DFT results

* dissociative electron attachment to gas-phase SnF4(C2H4) yielding F⁻ and SnF3(C2H4): B2GP-PLYP-D3(BJ)//ωB97X-D3(BJ) (remark: not checked against measurements) thermodynamic threshold energy at 0 K 1.14 eV
* F-loss channel forming RuO2⁻ in DEA to gaseous RuO2F: B2GP-PLYP-D3(BJ)//ωB97X-D3(BJ) (remark: not checked against measurements) thermodynamic threshold energy at 0 K 2.04 eV
* gas-phase dissociative electron attachment e⁻ + Mo(iPrCp)H → Mo(iPrCp) + H⁻: r2SCAN-D4//ωB97X-D3(BJ) (remark: not checked against measurements; a ground state's spin is unsure) thermodynamic threshold energy at 0 K 2.36 eV
* the gas-phase dissociative electron attachment e⁻ + Mo(CO)5(PF3) → Mo(CO)4(PF3)⁻ + CO: PBE0-D3(BJ)//ωB97X-D3(BJ) (remark: not checked against measurements) thermodynamic threshold energy at 0 K -0.38 eV
* the gas-phase dissociative ionization e⁻ + PH2(SiH3) → PH(SiH3)⁺ (rearranged) + H + 2 e⁻: PBE0-D3(BJ)//ωB97X-D3(BJ) (remark: not checked against measurements) thermodynamic threshold energy at 0 K 11.07 eV
* the gas-phase dissociative ionization e⁻ + RhOF → RhO + F⁺ + 2 e⁻: ωB97M-V//ωB97X-D3(BJ) (remark: not checked against measurements) thermodynamic threshold energy at 0 K 21.55 eV
* the gas-phase dissociative ionization e⁻ + InF3(SMe2) → InF2(SMe2)⁺ + F + 2 e⁻: B2GP-PLYP-D3(BJ)//ωB97X-D3(BJ) (remark: not checked against measurements) thermodynamic threshold energy at 0 K 11.93 eV
* appearance of Cl⁺ from gas-phase HCl under electron impact (co-products: H + 2 e⁻): B2GP-PLYP-D3(BJ)//ωB97X-D3(BJ) (remark: not checked against measurements) thermodynamic threshold energy at 0 K 17.14 eV
* dissociative electron attachment to gas-phase C2H3 yielding H⁻ and C2H2, parent molecule: vinyl radical: CCSD(T)//ωB97X-D3(BJ) (remark: not checked against measurements) thermodynamic threshold energy at 0 K 0.77 eV
* the gas-phase dissociative ionization e⁻ + (CH2SiH3)2 → SiH3CH2CH2 + SiH3⁺ + 2 e⁻, parent molecule: 1,4-disilabutane: CCSD(T)//ωB97X-D3(BJ) (remark: not checked against measurements) thermodynamic threshold energy at 0 K 11.60 eV
* F-loss channel forming Sn(OH)2⁻ in DEA to gaseous SnF(OH)2: CCSD(T)//ωB97X-D3(BJ) (remark: not checked against measurements) thermodynamic threshold energy at 0 K 2.33 eV
* gas-phase dissociative electron attachment e⁻ + GeCl2(NMe2) → GeCl2⁻ + NMe2: B2GP-PLYP-D3(BJ)//ωB97X-D3(BJ) (remark: not checked against measurements) thermodynamic threshold energy at 0 K -0.11 eV
* gas-phase dissociative electron attachment e⁻ + SiMe2(NH2)2 → SiMe(NH2)2 + CH3⁻: PBE0-D3(BJ)//ωB97X-D3(BJ) (remark: not checked against measurements) thermodynamic threshold energy at 0 K 3.87 eV
* the gas-phase dissociative electron attachment e⁻ + SnCl2(NH2)2 → SnCl(NH2)2⁻ + Cl: ωB97M-V//ωB97X-D3(BJ) (remark: not checked against measurements) thermodynamic threshold energy at 0 K 1.02 eV
* gas-phase dissociative ionization e⁻ + Ga(tBu)3 → Ga(tBu)2⁺ + tBu + 2 e⁻: B2GP-PLYP-D3(BJ)//ωB97X-D3(BJ) (remark: not checked against measurements) thermodynamic threshold energy at 0 K 8.08 eV
* gas-phase dissociative electron attachment e⁻ + GeCl(NMe2) → Ge(NMe2) + Cl⁻: r2SCAN-D4//ωB97X-D3(BJ) (remark: not checked against measurements) thermodynamic threshold energy at 0 K 0.64 eV
* the gas-phase ion-pair formation e⁻ + CH2NHMe → MeN=CH2⁺ + H⁻ + e⁻, parent molecule: methylaminomethyl radical: PBE0-D3(BJ)//ωB97X-D3(BJ) (remark: not checked against measurements) thermodynamic threshold energy at 0 K 9.85 eV
* gas-phase dissociative ionization e⁻ + GeHEt3 → GeEt3⁺ + H + 2 e⁻: PBE0-D3(BJ)//ωB97X-D3(BJ) (remark: not checked against measurements) thermodynamic threshold energy at 0 K 9.50 eV
* gas-phase ion-pair formation e⁻ + PCl2(NHtBu) → PCl(NHtBu)⁺ + Cl⁻ + e⁻: PBE0-D3(BJ)//ωB97X-D3(BJ) (remark: not checked against measurements) thermodynamic threshold energy at 0 K 6.55 eV
* the gas-phase dissociative ionization e⁻ + Rh(hfac)(cod) → Rh(hfac)⁺ + cod + 2 e⁻, cod: 1,5-cyclooctadiene, hfac: hexafluoroacetylacetonato: PBE0-D3(BJ)//ωB97X-D3(BJ) (remark: not checked against measurements) thermodynamic threshold energy at 0 K 11.84 eV
* the gas-phase dissociative electron attachment e⁻ + SiFI → SiI⁻ + F: r2SCAN-D4//ωB97X-D3(BJ) (remark: not checked against measurements) thermodynamic threshold energy at 0 K 4.42 eV
* the gas-phase dissociative ionization e⁻ + SiMe(OH) → Si(OH) + CH3⁺ + 2 e⁻: B2GP-PLYP-D3(BJ)//ωB97X-D3(BJ) (remark: not checked against measurements) thermodynamic threshold energy at 0 K 12.85 eV
* gas-phase dissociative ionization e⁻ + InMe2(CH2tBu) → InMe(CH2tBu)⁺ + CH3 + 2 e⁻: ωB97M-V//ωB97X-D3(BJ) (remark: not checked against measurements) thermodynamic threshold energy at 0 K 8.28 eV
* gas-phase ion-pair formation e⁻ + Ru(dmbd)(CO)3 → Ru(CO)3⁻ + dmbd⁺ + e⁻, dmbd: 2,3-dimethylbutadiene: PBE0-D3(BJ)//ωB97X-D3(BJ) (remark: not checked against measurements) thermodynamic threshold energy at 0 K 9.29 eV
* the gas-phase dissociative electron attachment e⁻ + SiH2FBr → SiH2Br⁻ + F: r2SCAN-D4//ωB97X-D3(BJ) (remark: not checked against measurements) thermodynamic threshold energy at 0 K 4.52 eV
* gas-phase EI fragmentation BHFCl + e⁻ → [BFCl]⁺ + H + 2e⁻: PBE0-D3(BJ)//ωB97X-D3(BJ) (remark: not checked against measurements) thermodynamic threshold energy at 0 K 12.31 eV
* S-loss channel forming CrS2⁻ in DEA to gaseous CrS3: CCSD(T)//ωB97X-D3(BJ) (remark: not checked against measurements; some of this molecule's thresholds have a large triples correction) thermodynamic threshold energy at 0 K 0.00 eV
* electron-impact ion-pair formation from gas-phase InCl(OH)2 yielding InCl(OH)⁺ and OH⁻: ωB97M-V//ωB97X-D3(BJ) (remark: not checked against measurements) thermodynamic threshold energy at 0 K 9.70 eV
* gas-phase dissociative electron attachment e⁻ + Ti(OMe)4(OH2) → Ti(OMe)3(OH2) + OCH3⁻: B2GP-PLYP-D3(BJ)//ωB97X-D3(BJ) (remark: not checked against measurements) thermodynamic threshold energy at 0 K 2.57 eV
* the gas-phase ion-pair formation e⁻ + Ru(allyl)I(CO)3 → Ru(allyl)I(CO)2⁻ + CO⁺ + e⁻: B2GP-PLYP-D3(BJ)//ωB97X-D3(BJ) (remark: not checked against measurements) thermodynamic threshold energy at 0 K 13.54 eV
* F-loss channel forming RuCl2⁻ in DEA to gaseous RuFCl2: CCSD(T)//ωB97X-D3(BJ) (remark: not checked against measurements) thermodynamic threshold energy at 0 K 0.61 eV
* the gas-phase dissociative ionization e⁻ + Sn(vinyl) → Sn + C2H3⁺ + 2 e⁻: PBE0-D3(BJ)//ωB97X-D3(BJ) (remark: not checked against measurements; an atom's spin-orbit lowering may be too small) thermodynamic threshold energy at 0 K 11.31 eV